DFT results

hybrid DFT (HSE06) predicts that Fe at the Al position (FeAl) in w-aluminum nitride (charge -1, spin 2, about Cs symmetry, nucleus: N with 3 Al at 1.84 Å and 1 Fe at 2.08 Å, 2.08 Å from the atom with the most spin) has a ¹⁴N HFC principal value Aii (lowest in magnitude) of 1.59 MHz, a ¹⁴N principal hyperfine coupling constant (middle by magnitude) of 2.20 MHz, a principal ¹⁴N hyperfine coupling constant of largest magnitude of 3.39 MHz and a core spin-polarisation contribution to the ¹⁴N Fermi contact term of -0.48 MHz.